DFT results

Q: What does r2SCAN+U give for TlCr2F6 (thallium chromium fluoride) (space group C2)?
A: The D_calc is 4.50 g/cc and the energy relative to the most stable decomposition products is 73 meV atom⁻¹.